Crystal & Symmetry & Theory & Remark & Result \\
\hline
CoWO3F2 & #63 & r²SCAN+U & - & mean Co spin moment together with the spin it induces in its surroundings 3 Bohr magnetons \\
β-MnO2 & P42/mnm & r2SCAN meta-GGA & - & mean Mn spin moment together with the spin it induces in its surroundings 2.87 Bohr magnetons \\
NiIrSbO$_{6}$ & No. 102 & r2SCAN meta-GGA & - & mean Ni spin moment together with the spin it induces in its surroundings 1.93 Bohr magnetons; mean Ir spin moment together with the spin it induces in its surroundings 1.68 Bohr magnetons \\
Rb$_{4}$CuGe$_{2}$O$_{7}$ & No. 2 & r²SCAN+U & - & mean Cu spin moment together with the spin it induces in its surroundings 1 Bohr magnetons \\
K2MnCl6 & Fm-3m & r²SCAN+U & - & mean Mn spin moment together with the spin it induces in its surroundings 3 Bohr magnetons \\
LiNiF$_{4}$ & No. 14 & r²SCAN+U & - & mean Ni spin moment together with the spin it induces in its surroundings 1 Bohr magnetons \\
ilmenite NiTiO$_{3}$ & - & r²SCAN+U & - & mean Ni spin moment together with the spin it induces in its surroundings 2 Bohr magnetons \\
AgNi$_{6}$S$_{8}$ & No. 148 & r2SCAN meta-GGA & - & mean Ni spin moment together with the spin it induces in its surroundings 0.40 Bohr magnetons \\
Sr$_{2}$ScWO$_{6}$ & No. 2 & r²SCAN+U & - & mean W spin moment together with the spin it induces in its surroundings 1 Bohr magnetons \\
GaV4Te4Se4 & F-43m & r2SCAN meta-GGA & - & mean V spin moment together with the spin it induces in its surroundings 1.3 Bohr magnetons \\
Mn$_{3}$Al$_{2}$Si$_{3}$O$_{12}$ & No. 230 & r²SCAN+U & - & mean Mn spin moment together with the spin it induces in its surroundings 5 Bohr magnetons \\
MgCo2NiC & P4/mmm & r2SCAN meta-GGA & With all its spins parallel, the crystal lies 27 meV per spin above this order in r2SCAN, which is far more than in the model. So its spins don't follow the model, and none of these values can be relied on & mean Co spin moment together with the spin it induces in its surroundings 1.49 Bohr magnetons \\
CaLa$_{2}$MoO$_{6}$ & No. 14 & r²SCAN+U & - & mean Mo spin moment together with the spin it induces in its surroundings 2 Bohr magnetons \\
Ba$_{2}$CrSnO$_{6}$ & No. 139 & r²SCAN+U & - & mean Cr spin moment together with the spin it induces in its surroundings 2 Bohr magnetons \\
KNiPO4·H2O & Pmn21 & r²SCAN+U & - & mean Ni spin moment together with the spin it induces in its surroundings 2 Bohr magnetons \\
MnSnF$_{6}$ & No. 225 & r²SCAN+U & - & mean Mn spin moment together with the spin it induces in its surroundings 5 Bohr magnetons \\
Ba$_{2}$CaIrO$_{6}$ & No. 225 & r2SCAN meta-GGA & - & mean Ir spin moment together with the spin it induces in its surroundings 2.82 Bohr magnetons \\
Sr$_{4}$AgF$_{10}$ & No. 166 & r2SCAN meta-GGA & - & mean Ag spin moment together with the spin it induces in its surroundings 1 Bohr magnetons \\
Y$_{2}$Co$_{2}$Si & No. 15 & r2SCAN meta-GGA & - & mean Co spin moment together with the spin it induces in its surroundings 0.56 Bohr magnetons \\
TiPtGa & No. 194 & r2SCAN meta-GGA & - & mean Ti spin moment together with the spin it induces in its surroundings 0.54 Bohr magnetons \\
CaNiGe2O6 & C2/c & r²SCAN+U & - & mean Ni spin moment together with the spin it induces in its surroundings 2 Bohr magnetons \\
RbLuMnSe3 & Cmcm & r2SCAN meta-GGA & - & mean Mn spin moment together with the spin it induces in its surroundings 4.89 Bohr magnetons \\
antifluorite (NH$_{4}$)$_{2}$ReBr$_{6}$ & - & r²SCAN+rVV10 & - & mean Re spin moment together with the spin it induces in its surroundings 3 Bohr magnetons \\
MnRuSi2 & Pmma & r2SCAN meta-GGA & - & mean Mn spin moment together with the spin it induces in its surroundings 0.66 Bohr magnetons \\